First-principles data

HSE06 ΔSCF on r2SCAN+rVV10 geometries run on amorphous HfO2 with 6.7 F per nm², surface Hf atom (bonded to 3 O and 3 F, and to Br of the adsorbate; 2.7 Å below the adsorbate-free surface's top heavy atom) beside intact adsorbed HBr, coverage 0.84 per nm² (remark: its lab check passed, but had no case like this; one small patch, and a learned potential made the glass; the surface is metastable, as it has a lower form; at best metastable, as a reacted form is lower; a bond of the surface opens; less sure for a transition metal in a compound) finished: core-level Hf 4f7/2 binding-energy shift (relative to the substrate's own line) = 0.72 eV